First-principles data

With transition-state theory on r2SCAN+rVV10, we obtain for the reaction O-H* + Hf(NMe2)4 → O-Hf(NMe2)3* + HNMe2 (Hf(NMe2)4 = tetrakis(dimethylamido)hafnium) at a full inhibitor layer of pivalic acid (bound by tBuCOOH + OH* → C5H9O2* + H2O; 2.8 per nm²), less one molecule per cell, on amorphous SiO2 film surface with an areal OH density of 4.1/nm² (1.45 nm² supercell, gas pressure 10 Pa) (remark: not checked against measurements; from a constrained structure, not a true saddle; one patch of a glass that a learned potential made; the slab has a lower form; the true top may be higher; with estimated vibrations) an Arrhenius activation energy of the reaction from the adsorbed state at 250 °C of 0.33 eV, a log10 of the forward prefactor in s⁻¹ at 250 °C, with the adsorbed state as the initial state of 9.9, a log10(k/s⁻¹) from the adsorbed state at 250 °C of 6.7, a log10 of the backward rate constant (s⁻¹) at 250 °C of -0.8 and a log10 of the reactive uptake coefficient at 250 °C of -4.3.

With transition-state theory on r2SCAN+rVV10, we obtain for the reaction [C4H9O]* + Ru(tmm)(CO)3 → [C4H9O]Ru(tmm)(CO)2* + CO (Ru(tmm)(CO)3 = tricarbonyl(trimethylenemethane)ruthenium) at a full inhibitor layer of butanal (bound by butanal + H* → C4H9O*; 3.0 per nm²) on hydroxylated m-ZrO2(-111) with 4.5 bridging OH/nm² (1.33 nm² supercell, gas pressure 10 Pa) (remark: not checked against measurements; an unconfirmed saddle; with estimated vibrations) an Arrhenius activation energy of the reaction from the adsorbed state at 250 °C of 2.05 eV, a log10 of the forward prefactor in s⁻¹ at 250 °C, with the adsorbed state as the initial state of 13.2, a log10(k/s⁻¹) from the adsorbed state at 250 °C of -6.5, a log10 of the backward rate constant (s⁻¹) at 250 °C of 12.6 and a log10 of the reactive uptake coefficient at 250 °C of -19.4.

With transition-state theory on r2SCAN+rVV10, we obtain for the reaction [C6H5N]H* + AlMe3 → [C6H5N]AlMe2* + CH4 (AlMe3 = trimethylaluminium) at a full inhibitor layer of aniline (bound by aniline + OH* → C6H6N* + H2O; 4.5 per nm²), less one molecule per cell, on amorphous Al2O3 film surface with an areal OH density of 7.2/nm² (1.11 nm² supercell, gas pressure 10 Pa) (remark: not checked against measurements; one patch of a glass that a learned potential made; the slab has a lower form; with estimated vibrations) an Arrhenius activation energy of the reaction from the adsorbed state at 250 °C of 0.88 eV, a log10 of the forward prefactor in s⁻¹ at 250 °C, with the adsorbed state as the initial state of 9.2, a log10(k/s⁻¹) from the adsorbed state at 250 °C of 0.7, a log10 of the backward rate constant (s⁻¹) at 250 °C of 0.1 and a log10 of the reactive uptake coefficient at 250 °C of -6.5.

With transition-state theory on r2SCAN+rVV10, we obtain for the reaction O-H* + Ru(EtCp)2 → O-Ru(EtCp)* + EtCpH (Ru(EtCp)2 = bis(ethylcyclopentadienyl)ruthenium) at a full inhibitor layer of bis(dimethylamino)dimethylsilane (bound by SiMe2(NMe2)2 + H* → SiC4H12N* + C2H7N; 1.7 per nm²) on amorphous HfO2 with 6.7 OH per nm² (1.19 nm² cell, gas at 10 Pa) (remark: not checked against measurements; a surface atom is drawn up, over an unknown barrier; an unconfirmed saddle; one patch of a glass that a learned potential made; with estimated vibrations) an Arrhenius activation energy of the reaction from the adsorbed state at 250 °C of 3.81 eV, a log10 of the forward prefactor in s⁻¹ at 250 °C, with the adsorbed state as the initial state of 12.5, a log10(k/s⁻¹) from the adsorbed state at 250 °C of -24.2, a log10 of the backward rate constant (s⁻¹) at 250 °C of 7.7 and a log10 of the reactive uptake coefficient at 250 °C of -35.9.

With transition-state theory on optB88-vdW//r2SCAN+rVV10, we obtain for the reaction WCl5 → WCl4* + Cl* at a full inhibitor layer of (dimethylamino)trimethylsilane (bound by SiMe3(NMe2) → SiC5H14N* + ½ H2; 2.0 per nm²), less one molecule per cell, on pristine W(110) (1.48 nm² supercell, gas pressure 10 Pa) (remark: not checked against measurements; from a constrained structure, not a true saddle; with estimated vibrations) an Arrhenius activation energy of the reaction from the adsorbed state at 400 °C of 0.24 eV, a log10(k/s⁻¹) from the adsorbed state at 400 °C of 11.4 and a log10(r_fwd / s⁻¹) per site at 400 °C, reverse reaction neglected of 4.0.

With transition-state theory on optB88-vdW//r2SCAN+rVV10, we obtain for the reaction MoCl5 → MoCl4* + Cl* at a full inhibitor layer of butylphosphonic acid (bound by BuPO3H2 → PC4H10O3* + ½ H2; 5.9 per nm²), less one molecule per cell, on pristine Mo(110) (1.54 nm² supercell, gas pressure 10 Pa) (remark: not checked against measurements; an unconfirmed saddle; each molecule is taken to wait as the bound ion; the adsorbed precursor is ionized, so this holds only at about one per cell; the inhibitors move aside, over an unknown barrier; the reference layer relaxed to a lower form; with estimated vibrations) an Arrhenius activation energy of the reaction from the adsorbed state at 400 °C of 1.43 eV, a log10(k/s⁻¹) from the adsorbed state at 400 °C of 1.3 and a log10(r_fwd / s⁻¹) per site at 400 °C, reverse reaction neglected of 1.3.

With transition-state theory on HSE06-D3(BJ)//r2SCAN+rVV10, we obtain for the reaction Cl* + aniline → NHPh* + HCl on β-Si3N4(0001) with 6.0 Cl and 6.0 NH per nm² (1.50 nm² cell, gas at 10 Pa) (remark: r2SCAN+rVV10 missed its lab check on sticking probabilities) an Arrhenius activation energy of the reaction from the adsorbed state at 250 °C of 1.79 eV, a log10(k/s⁻¹) from the adsorbed state at 250 °C of -6.7, a log10 of the backward rate constant (s⁻¹) at 250 °C of -3.2 and a log10 of the reactive uptake coefficient at 250 °C of -19.7.

With transition-state theory on optB88-vdW//r2SCAN+rVV10, we obtain for the reaction O-H* + Hf(NMe2)4 → O-Hf(NMe2)3* + HNMe2 (Hf(NMe2)4 = tetrakis(dimethylamido)hafnium) at a full inhibitor layer of (dimethylamino)trimethylsilane (bound by SiMe3(NMe2) + H* → SiC3H9* + C2H7N; 3.9 per nm²), less one molecule per cell, on amorphous Ta2O5 film surface with an areal OH density of 4.7/nm² (1.27 nm² supercell, gas pressure 10 Pa) (remark: not checked against measurements; an unconfirmed saddle; one patch of a glass that a learned potential made; the slab has a lower form; with estimated vibrations) an Arrhenius activation energy of the reaction from the adsorbed state at 250 °C of 0.27 eV, a log10(k/s⁻¹) from the adsorbed state at 250 °C of 7.2, a log10 of the backward rate constant (s⁻¹) at 250 °C of 11.3 and a log10 of the reactive uptake coefficient at 250 °C of -4.6.

With transition-state theory on optB88-vdW//r2SCAN+rVV10, we obtain for the reaction O-H* + Hf(NMe2)4 → O-Hf(NMe2)3* + HNMe2 (Hf(NMe2)4 = tetrakis(dimethylamido)hafnium) at a full inhibitor layer of pyridine (bound by pyridine + H* → C5H6N*; 1.4 per nm²), less one molecule per cell, on amorphous TiO2 film surface with an areal OH density of 4.1/nm² (1.46 nm² supercell, gas pressure 10 Pa) (remark: not checked against measurements; from a constrained structure, not a true saddle; one patch of a glass that a learned potential made; with estimated vibrations) an Arrhenius activation energy of the reaction from the adsorbed state at 250 °C of 0.06 eV, a log10(k/s⁻¹) from the adsorbed state at 250 °C of 12.5, a log10 of the backward rate constant (s⁻¹) at 250 °C of 3.1 and a log10 of the reactive uptake coefficient at 250 °C of 0.0.

Calculations on the reaction [C2H5O]* + MoOCl4 → Cl* + [C2H5O]MoOCl3 at a full inhibitor layer of ethanol (bound by EtOH → C2H5O* + ½ H2; 6.7 per nm²) on bare (100) face of TiN (1.78 nm² supercell, gas pressure 10 Pa) with transition-state theory on r2SCAN+rVV10 (remark: not checked against measurements; each molecule is taken to wait as the bound ion; from a constrained structure, not a true saddle; the adsorbed precursor is ionized, so this holds only at about one per cell; with estimated vibrations) yield an Arrhenius activation energy of the reaction from the adsorbed state at 400 °C of 1.88 eV, a log10 of the forward prefactor in s⁻¹ at 400 °C, with the adsorbed state as the initial state of 10.9 and a log10(k/s⁻¹) from the adsorbed state at 400 °C of -3.2.

With transition-state theory on rev-vdW-DF2//r2SCAN+rVV10, we obtain for the reaction Ru(tmm)(CO)3 → Ru(tmm)(CO)2* + CO* (Ru(tmm)(CO)3 = tricarbonyl(trimethylenemethane)ruthenium) at a full inhibitor layer of 3-hexyne (bound by hexyne → C6H9* + H*; 2.6 per nm²) on bare C54-TiSi2(001) (1.57 nm² cell, gas at 10 Pa) (remark: not checked against measurements; an unconfirmed saddle; the slab has a lower form; with estimated vibrations) an Arrhenius activation energy of the reaction from the adsorbed state at 250 °C of 1.53 eV, a log10(k/s⁻¹) from the adsorbed state at 250 °C of -3.3, a log10 of the backward rate constant (s⁻¹) at 250 °C of 4.7 and a log10(r_fwd / s⁻¹) per site at 250 °C, reverse reaction neglected of -13.6.

Calculations on the reaction Hf(NMe2)4 → C8H23HfN4* + H* (by C-H scission; Hf(NMe2)4 = tetrakis(dimethylamido)hafnium) at a full inhibitor layer of (dimethylamino)trimethylsilane (bound by SiMe3(NMe2) → SiC5H14N* + ½ H2; 1.9 per nm²) on pristine Ru(0001) (1.57 nm² supercell, gas pressure 10 Pa) with transition-state theory on optB88-vdW//r2SCAN+rVV10 (remark: not checked against measurements; the inhibitors move aside, over an unknown barrier; with estimated vibrations) yield an Arrhenius activation energy of the reaction from the adsorbed state at 250 °C of 0.96 eV, a log10(k/s⁻¹) from the adsorbed state at 250 °C of -0.7, a log10 of the backward rate constant (s⁻¹) at 250 °C of 7.9 and a log10 of the reactive uptake coefficient at 250 °C of -12.6.

With transition-state theory on rev-vdW-DF2//r2SCAN+rVV10, we obtain for the reaction SiH3Me → SiH2Me* + H* (SiH3Me = methylsilane) on buckled-dimer p(2×2) phase of the clean (100) face of silicon (1.18 nm² supercell, gas pressure 10 Pa) (remark: this method missed its lab check on sticking probabilities; a lower path may exist) an Arrhenius activation energy of the reaction from the adsorbed state at 250 °C of 0.34 eV, a log10(k/s⁻¹) from the adsorbed state at 250 °C of 9.0, a log10 of the backward rate constant (s⁻¹) at 250 °C of -5.8 and a log10 of the reactive uptake coefficient at 250 °C of -2.2.

Calculations on the reaction [C2H3O2]* + HfCl4 → Cl* + [C2H3O2]HfCl3* at a full inhibitor layer of acetic acid (bound by AcOH + OH* → C2H3O2* + H2O; 4.1 per nm²) on native oxide of molybdenum, modeled as amorphous MoO3 with 4.1 OH per nm² (1.46 nm² supercell, gas pressure 10 Pa) with transition-state theory on ωB97M-V//r2SCAN+rVV10 (remark: not checked against measurements; a lower path may exist; a structure isn't fully relaxed; from a constrained structure, not a true saddle; one patch of a glass that a learned potential made; other bonds change too; the reference layer relaxed to a lower form; with estimated vibrations) yield an Arrhenius activation energy of the reaction from the adsorbed state at 250 °C of 0.86 eV, a log10(k/s⁻¹) from the adsorbed state at 250 °C of 4.8 and a log10(r_fwd / s⁻¹) per site at 250 °C, reverse reaction neglected of 3.4.

With transition-state theory on optB88-vdW//r2SCAN+rVV10, we obtain for the reaction [C2F3O2]* + HfCl4 → Cl* + [C2F3O2]HfCl3* at a full inhibitor layer of CF3COOH (bound by CF3COOH → C2O2F3* + ½ H2; 6.1 per nm²) on pristine Cu(111) (1.48 nm² supercell, gas pressure 10 Pa) (remark: not checked against measurements; from a constrained structure, not a true saddle; the top may be a constrained point on the way into the layer; with estimated vibrations) an Arrhenius activation energy of the reaction from the adsorbed state at 250 °C of 1.77 eV, a log10(k/s⁻¹) from the adsorbed state at 250 °C of -4.0 and a log10 of the reactive uptake coefficient at 250 °C of -16.8.

Calculations on the reaction NH2* + aniline → NHPh* + NH3 on amorphous Si2N2O with surface coverages of 1.7 nm⁻² for NH2, 3.4 nm⁻² for OH and 3.4 nm⁻² for NH (1.18 nm² supercell, gas pressure 10 Pa) with transition-state theory on optB88-vdW//r2SCAN+rVV10 (remark: r2SCAN+rVV10 missed its lab check on sticking probabilities; a lower path may exist; its edge-sharing tetrahedra may be unusually reactive; one patch of a glass that a learned potential made; the slab has a lower form) yield an Arrhenius activation energy of the reaction from the adsorbed state at 250 °C of 1.55 eV, a log10(k/s⁻¹) from the adsorbed state at 250 °C of -3.6, a log10 of the backward rate constant (s⁻¹) at 250 °C of -2.3 and a log10 of the reactive uptake coefficient at 250 °C of -13.0.